Compound & System & Method & In 5p character of the excess-electron orbital in the relaxed anion [%] & In 5s character of the excess-electron orbital in the relaxed anion [%] & N 2p character of the excess-electron orbital in the relaxed anion [%] & Fraction of the excess-electron orbital not spanned by the occupied free-atom shells at the anion equilibrium geometry [%] & RMS radius of the excess-electron orbital in the relaxed anion [Å] \\
\hline
gaseous In(NH2)(NHtBu)2 & name: amidobis(tert-butylamido)indium & ωB97M-V//ωB97X-D3(BJ) & 38 & 25 & 24 & 6 & 2.3 \\